First-principles data

Crystal  System  Functional  Remark  Initial-state contribution to the O 1s binding energy shift from the average over O atoms in the defect-free film [eV]  O 1s binding energy shift in the initial-state approximation, relative to the same atom without the defect [eV]
amorphous phase of InGaZnO4 (3 K/ps quench)  O atom (bonded to 1 In and 3 Zn; 2.98 Å from the defect) at an O vacancy (charge 0; the missing O was bonded to 1 In, 1 Ga and 1 Zn; nearest metals In at 1.7 Å, Zn at 2.0 Å, Ga at 2.1 Å, Zn at 2.8 Å and Ga at 3.1 Å)  DFT (r2SCAN)  not checked against measurements; a learned potential made the glass; it may ionize in a larger cell; with the core hole its sign may differ  0.21  -0.02